First-principles data

compound & system & method & remark & log10 of the forward rate constant in s⁻¹ (200 °C) & log10 of the forward rate constant in s⁻¹ (300 °C) & log10 of the forward rate constant in s⁻¹ (400 °C) \\
\hline
HCOOH(ads) → CHOH(ads) + O(ads) on Mo(321) at a CO precoverage of 9.0 nm⁻² & 1.11 nm² cell & harmonic transition-state theory on RPBE//rev-vdW-DF2 & the surface itself rearranges; the layer has a lower arrangement that the search missed; the barrier may be too high, as the path starts above the reactants' lowest state; the layer rearranges into a higher form than its reference, and a lower one may exist; the search may have missed a lower arrangement of the layer & 9.7 & 10.2 & 10.6 \\